According to PBE force theorem, mean field, FeZrSi [Pnma] (transition: Curie) has a Curie point from molecular-field theory with force-theorem exchange constants of 742 K.
According to PBE force theorem, mean field, LiVF3 [R3c] (transition: Curie) has a Curie point from molecular-field theory with force-theorem exchange constants of 17 K.
At the PBE force theorem, mean field level, Ni7Li [Fm-3m] (transition: Curie) shows a Curie point from molecular-field theory with force-theorem exchange constants of 358 K.
At the PBE force theorem, mean field level, RhAgF6 [P-1] (transition: Curie) shows a Curie point from molecular-field theory with force-theorem exchange constants of 118 K.